{"formula": "polar Pca2₁ Hf₀.₅Zr₀.₅O₂ containing Cd on 3.12% of cation sites together with compensating O-site vacancies on 1.56% of O sites", "case": "fully relaxed at zero stress, one Zr₁₆Hf₁₅CdO₆₃ special quasirandom structure, uniform switching path that exchanges the polar and spacer layers", "xc": "r²SCAN+rVV10", "remark": "the band's highest image may be no saddle; another path to the same state is lower", "transition-state cell volume normalized per cation site [Å3]": 36.19, "computed band gap (at the transition state) [eV]": 3.63}
{"formula": "gas-phase dissociative electron attachment e⁻ + AlMe(O2CH) → AlMe + O2CH⁻", "xc": "B2GP-PLYP-D3(BJ)//ωB97X-D3(BJ)", "remark": "not checked against measurements", "0 K thermochemical limit for the reaction [eV]": 0.75}
{"formula": "monoclinic HfO₂", "sg": "P2₁/c", "case": "La atom occupying a Hf lattice site, most stable configuration of each charge state", "xc": "r2SCAN", "remark": "not checked against measurements", "acceptor ionization energy (0/-1) [eV]": 0.16, "pressure coefficient of the (0/-1) charge transition level with respect to the valence band edge [meV/GPa]": 7, "d(EC − ET)/dp, 0/-1 level [meV/GPa]": -2}
{"formula": "polar orthorhombic (Pca21) Hf0.5Zr0.5O2 with Sb on 6.25% of the cation sites and compensating vacancies on 1.56% of the O sites", "case": "stress-free, one quasi-random Hf15Zr15Sb2O63 cell, uniform polarization reversal with the polar and spacer layers swapping roles", "xc": "PBEsol", "remark": "not checked against measurements", "reaction energy of polarization switching, E_final − E_initial, without dopant rearrangement [meV per formula unit]": 21.9, "half the switched polarization along c [μC/cm2]": 47.2}
{"formula": "HfB₂", "sg": "P6/mmm", "xc": "r2SCAN", "average Bader charge of Hf [e]": 1.69, "average Bader charge of B [e]": -0.85}
{"formula": "H adatom on Mo(110) precovered with 7.1 F atoms per nm²", "case": "slab cell with a surface area of 1.12 nm²", "xc": "optB88-vdW//rev-vdW-DF2", "remark": "the same calculation in rev-vdW-DF2 missed its lab check on clean surfaces", "formation energy relative to H₂(g) [eV]": -0.40, "shift in adsorption energy vs. the clean surface (positive if weaker) [eV]": 0.28}
{"formula": "gas-phase EI fragmentation pathway InHI₂ + e⁻ → InHI + I⁺ + 2e⁻", "xc": "CCSD(T)//ωB97X-D3(BJ)", "remark": "not checked against measurements", "0 K thermochemical limit for the reaction [eV]": 13.03}
{"formula": "gas-phase ion-pair formation e⁻ + SnMeF2 → SnMeF⁺ + F⁻ + e⁻", "xc": "PBE0-D3(BJ)//ωB97X-D3(BJ)", "remark": "not checked against measurements", "0 K thermochemical limit for the reaction [eV]": 8.89}
{"formula": "zinc-blende SiGe", "sg": "F4̄3m", "case": "Hg atom occupying a Si lattice site, ordered alloy, total magnetic moment 2 μB for q = 0 and 1 μB for q = -1", "xc": "r2SCAN", "remark": "the spin is unsure; this method missed its lab check", "acceptor ionization energy (0/-1) [eV]": 0.26, "Ec − ε(0/-1) [eV]": 0.51}
{"formula": "the aqueous cleavage of the Hf-O bond of Hf(OH)3-OHf(OH)3 (a cluster model of HfO2) by HCl", "case": "3 further explicit waters, etchant at 1 mol/L, its parts already together, a path on which the metal first binds the new group", "xc": "r²SCAN-D4/SMD//B3LYP-D4", "remark": "this method missed its lab check; the change with temperature is unreliable; the metal has fewer neighbors than in many solids, so may react far more easily than its film; the metal may hold too few waters; ωB97M-V's barriers on metals are below measured ones; forms with a further bridge, which can be much lower, were left out", "lg(k/s⁻¹) per bond from Eyring theory at 80 °C and c(preassociated etchant) = 1 mol/L": 5.4}
{"formula": "gaseous InH", "case": "name: indium monohydride", "xc": "ωB97X-D3(BJ)", "zero-point energy correction [eV]": 0.093, "ω_harm [1/cm]": 1502}
{"formula": "beta-Si₃N₄", "case": "Au atom occupying a Si lattice site, net charge -3, off-centre Au in the optimised geometry", "xc": "r2SCAN", "Au–N distance (4th nearest N among the neighbors of Au and of its original site) [Å]": 2.43, "k_stretch(Au–N) for the 4th closest N to Au among those adjacent to it or to its initial site [eV/Å²]": 2.3, "closest Au···Si contact distance among Si atoms adjacent to Au or to its site before relaxation [Å]": 2.43, "Au–Si stretching force constant for the nearest Si among the neighbors of Au and of its initial site [eV/Å²]": 5.3}